{"compound": "Gd,Ga-codoped polar orthorhombic (Pca2_1) Hf0.5Zr0.5O2 with Gd on 6.25% and Ga on 6.25% of the cation sites and compensating vacancies on 3.12% of the O sites", "system": "cell relaxed to zero stress, single Hf14Zr14Gd2Ga2O62 SQS, all units switched together through Pbcm, oxygen penetrating the cation planes", "method": "r2SCAN+rVV10", "remark": "not checked against measurements; includes an atom's hop to another site", "polarisation switching barrier [meV per formula unit]": 152.4, "E_reversed − E_initial (dopants fixed in place) [meV per formula unit]": 5.6, "half the switched polarization along c [μC/cm²]": 71.0}